TASK predicts that a Si vacancy defect near the (001) Si/Si2N2O interface (0.9 Å into Si from interface 1, site bonded to 2 N and 2 Si) (remark: one site in one model; a nearby site is lower; a lower state of another sort isn't counted; includes a wider rearrangement of the stack; the carrier is trapped on other atoms nearby; its rebonding leaves an atom further out short of a bond; the same calculation in HSE06 missed its lab check) has an ε(+1/0) − E_VBM, Si of 0.24 eV and an ε(0/-1) − E_VBM, Si of 0.78 eV.
r2SCAN meta-GGA gives a Si vacancy near the interface of SiO2 on Si(111) (1.5 Å into the Si from interface 2, at a site bonded to 4 Si) (remark: one site in one model; one charge is only metastable; the defect moves or rebonds away from this site; includes a wider rearrangement of the stack; the same calculation in HSE06 missed its lab check) an ε(+1/0) − E_VBM, Si of -0.30 eV.
HSE06 hybrid DFT predicts that a regular Si-Si bond with added H and F near the interface of Si4O5N2 on Si(001) (1.0 Å into the Si from interface 1) (remark: one site in one model; this method missed its lab check) has an ε(+2/0) − E_VBM, Si of 0.05 eV.
HISS predicts that P on Si's site with added H near the interface of HfO2/SiO2 on Si(001) (distance from interface 1 7.2 Å, within Si, upper (001) face adjoining SiO2) (remark: one site in one model; a metastable level in HSE06; the passivant doesn't stay bonded at the defect; the same calculation in HSE06 missed its lab check) has an ε(+2/+1) − E_VBM, Si of 0.60 eV and an ε(+1/0) − E_VBM, Si of 0.42 eV.
TASK predicts that interstitial hydrogen near the interfaces of a Hf0.5Zr0.5O2/SiO2 bilayer dielectric on Si(001) (3.1 Å into the amorphous Hf0.5Zr0.5O2 from interface 2, the first interface of SiO2 with Hf0.5Zr0.5O2, bonded to 1 O at charge +1, bonded to 2 Hf + 1 Zr at charge -1) (remark: one site in one model; one charge is only metastable; the glass itself may hold the carrier; the H stays a proton, with its electrons on the stack's own atoms; the same calculation in HSE06 missed its lab check) has an ε(+1/0) − E_VBM, Si of 1.44 eV.
TASK predicts that Pt on the Si site near the interface of Si3N4 on Si(001) (at a depth of 3.9 Å in the Si from interface 1) (remark: one site in one model) has an ε(0/-1) − E_VBM, Si of 0.77 eV.